1. monoclinic Os4Cd3Si3 (1 0 0) (C2/m), 7.0 Å thick: DFT (r2SCAN) E_surf 1.4 J m⁻²
2. trigonal GeSb2Te4 (10-11), 3.7 Å thick: DFT (r2SCAN) (remark: doubtful: it includes the strain energy of another functional's geometry) E_surf 0.3 J m⁻²
3. Sc3AlN4 (R-3m), (11-20) surface, 7.7 Å film: MACE-MPA-0 (machine-learned potential) E_surf 2.5 J m⁻²
4. BeZn2SSe2 (P3m1), (11-20) surface, 7.6 Å film: DFT (r2SCAN) E_surf 0.3 J m⁻²
5. orthorhombic HfTaNbC3 (0 1 0) (Imm2), 4.5 Å thick: DFT-PBEsol E_surf 2.0 J m⁻²
6. rhombohedral CoAl (11-20) (R-3m), 8.1 Å thick: CHGNet 0.3.0 (machine-learned potential) E_surf 1.7 J m⁻²
7. trigonal CdHgZn2S4 (11-20) (P3m1), 5.9 Å thick: DFT-PBEsol E_surf 0.4 J m⁻²
8. tetragonal MnFe (1 1 0) (P4/mmm), 3.4 Å thick: MEAM (force field) E_surf 1.8 J m⁻²
9. orthorhombic TiSi (0 1 0) (Cmmm), 4.1 Å thick: DFT-PBE (remark: doubtful: it includes the strain energy of another functional's geometry) E_surf 1.0 J m⁻²
10. orthorhombic Na5LiC6 (0 1 0) (Imm2), 18.2 Å thick: r2SCAN+D3(BJ)-ATM E_surf 0.5 J m⁻²
11. orthorhombic FeNiB2 (1 0 0) (Pmn2_1), 4.6 Å thick: DFT (LDA) (remark: doubtful: it includes the strain energy of another functional's geometry) E_surf 3.6 J m⁻²
12. MnFe2Ni9 (P-3m1), (0001) surface, 6.1 Å film: MEAM (force field) E_surf 1.8 J m⁻²
13. monoclinic NiAl5 (0 0 1) (P2/m), 6.6 Å thick: EAM (force field) E_surf 1.0 J m⁻²
14. SnGe4STe4 (Cm), (010) surface, 4.2 Å film: DFT (LDA) (remark: doubtful: it includes the strain energy of another functional's geometry) E_surf 0.4 J m⁻²
15. cubic RuFeCoSi (1 1 0) (F-43m), 8.0 Å thick: DFT (LDA) E_surf 2.5 J m⁻²
16. chalcopyrite CuInSe2 (I-42d), (110) surface, 8.3 Å film: DFT-PBE E_surf 0.3 J m⁻²
17. orthorhombic ordered Zr0.5Ti0.5Si (1 0 0) (Pmn2_1), 5.6 Å thick: DFT-PBE (remark: doubtful: it includes the strain energy of another functional's geometry) E_surf 1.9 J m⁻²
18. tetragonal Fe2CoNi (1 1 0) (P4/mmm), 6.1 Å thick: BLYP (remark: doubtful: it includes the strain energy of another functional's geometry) E_surf 1.5 J m⁻²
19. InAlPAs (R3m), (11-20) surface, 8.1 Å film: DFT (LDA) E_surf 0.7 J m⁻²
20. chalcopyrite LiGaTe2 (I-42d), (110) surface, 4.5 Å film: DFT-PBE E_surf 0.2 J m⁻²
21. L10 PtZn (P4/mmm), (110) surface, 6.1 Å film: PET-OMAD-S (machine-learned potential) E_surf 1.7 J m⁻²
22. orthorhombic PdSn4 (1 1 0) (Ccce), 8.6 Å thick: PET-OMat-S (machine-learned potential) E_surf 0.5 J m⁻²
23. cubic CdSe (1 1 0) (F-43m), 6.6 Å thick: DFT-PBE E_surf 0.3 J m⁻²
24. half-Heusler TiNiSi (1 1 0), 3.9 Å thick: MACE-MPA-0 (machine-learned potential) E_surf 2.0 J m⁻²